Computed values

crystal & space group & case & functional & result & measured \\
\hline
tetragonal Ag$_{4}$MgP$_{2}$ & P4$_{2}$/mnm & - & MACE-MPA-0 (machine-learned potential) & C44 15.55 GPa; polycrystalline Poisson's ratio ν (Hill average) 0.383; polycrystalline P-wave velocity 3.708 km/s; transverse elastic wave velocity in the polycrystal 1.615 km/s; θ$_{D}$ from elastic constants 203.3 K & - \\
Rb3NbO4 & I-42m & - & SevenNet-l3i5+D3(BJ) (machine-learned potential) & C44 8.59 GPa; polycrystalline Poisson's ratio ν (Hill average) 0.405; polycrystalline P-wave velocity 3.522 km/s; transverse elastic wave velocity in the polycrystal 1.409 km/s; θ$_{D}$ from elastic constants 164.1 K & - \\
Sn4GeS4Se6 & P3m1 & - & MACE-MPA-0+D3(BJ) (machine-learned potential) & C44 8.45 GPa; polycrystalline Poisson's ratio ν (Hill average) 0.278 & - \\
tetragonal Fe$_{4}$Mn$_{3}$ & I4/mmm & - & MACE-MPA-0 (machine-learned potential) & C44 130.4 GPa; polycrystalline Poisson's ratio ν (Hill average) 0.207; polycrystalline P-wave velocity 5.085 km/s; transverse elastic wave velocity in the polycrystal 3.091 km/s; θ$_{D}$ from elastic constants 454.5 K & - \\
Ni2AuIn & P4/mmm & - & PET-OMat-S (machine-learned potential) & C44 79.51 GPa; polycrystalline Poisson's ratio ν (Hill average) 0.329; polycrystalline P-wave velocity 4.232 km/s; transverse elastic wave velocity in the polycrystal 2.135 km/s; θ$_{D}$ from elastic constants 290.4 K & - \\
rhombohedral RhNaS$_{2}$ & R3m & - & PET-OMAD-S (machine-learned potential) & C44 18.92 GPa; polycrystalline Poisson's ratio ν (Hill average) 0.271; polycrystalline P-wave velocity 4.726 km/s; transverse elastic wave velocity in the polycrystal 2.650 km/s; θ$_{D}$ from elastic constants 337.8 K & - \\
tetragonal AlAuPt$_{2}$ & P4/mmm & - & MACE-MPA-0 (machine-learned potential) & C44 45.15 GPa; polycrystalline Poisson's ratio ν (Hill average) 0.381; polycrystalline P-wave velocity 3.818 km/s; transverse elastic wave velocity in the polycrystal 1.676 km/s; θ$_{D}$ from elastic constants 225.3 K & - \\
trigonal Pt$_{3}$Pd$_{2}$Co$_{3}$ & P3m1 & - & MACE-MPA-0 (machine-learned potential) & C44 48.46 GPa; polycrystalline Poisson's ratio ν (Hill average) 0.344; polycrystalline P-wave velocity 4.540 km/s; transverse elastic wave velocity in the polycrystal 2.211 km/s; θ$_{D}$ from elastic constants 305.6 K & - \\
rhombohedral Sr$_{2}$SeI$_{2}$ & R$\bar{3}$m & - & SevenNet-0+D3(BJ) (machine-learned potential) & C44 5.58 GPa; polycrystalline Poisson's ratio ν (Hill average) 0.310 & - \\
cubic GaCoOsZr & F$\bar{4}$3m & in the unit cell of ZrFeCoGa & DFT-PBEsol & C44 128.3 GPa; largest atomic spin magnetic moment 0.000 Bohr magnetons; polycrystalline Poisson's ratio ν (Hill average) 0.343; polycrystalline P-wave velocity 6.011 km/s; transverse elastic wave velocity in the polycrystal 2.937 km/s; θ$_{D}$ from elastic constants 415.5 K & - \\
rhombohedral In$_{2}$Fe$_{3}$ & R$\bar{3}$m & - & MACE-MPA-0 (machine-learned potential) & C44 25.46 GPa; polycrystalline Poisson's ratio ν (Hill average) 0.348; polycrystalline P-wave velocity 3.891 km/s; transverse elastic wave velocity in the polycrystal 1.881 km/s; θ$_{D}$ from elastic constants 247.9 K & - \\
CsCl-type YMg & - & - & DFT-HSE06 & C44 46.59 GPa; polycrystalline Poisson's ratio ν (Hill average) 0.242; polycrystalline P-wave velocity 4.886 km/s; transverse elastic wave velocity in the polycrystal 2.852 km/s; θ$_{D}$ from elastic constants 311.1 K & C44 = 39 GPa \\